Simulation summary

According to r²SCAN, Ta3SnO8 (P2) has a density of states within about 0.4 eV of the Fermi level of 0.373 states/eV per atom.
At the HSE06 level, Zr4Ni4Si3Ge (Pm) shows a density of states within about 0.4 eV of the Fermi level of 0.219 states/eV per atom.
According to PBEsol, CuCoSnSe4 (Imma) has a density of states within about 0.4 eV of the Fermi level of 0.378 states/eV per atom, a shear modulus (Hill average) of 35.59 GPa, a Young's modulus (Hill average) of 93.12 GPa, a Poisson's ratio (Hill average) of 0.308, a longitudinal speed of sound in a polycrystal of 4.444 km/s and a transverse speed of sound in a polycrystal of 2.341 km/s.
According to LDA, Mg2Cd2SSe3 (P3m1) has an electron effective mass of 0.14 electron masses.
At the LDA level, In3Te4 (R-3m) (applied [11-20]–[0001] shear of +4.5%) shows a density of states within about 0.2 eV of the Fermi level of 0.214 states/eV per atom.
According to AM05, Sc6ZrTa (Pmm2) has a density of states within about 0.2 eV of the Fermi level of 1.483 states/eV per atom.
At the r²SCAN level, Au8Cd3 (C2/m) shows a formation energy of -0.16 eV per atom.
At the PET-MAD-S 1.6 (machine-learned potential) level, Au6In2Sn (C2/m) shows a formation energy of -0.10 eV per atom.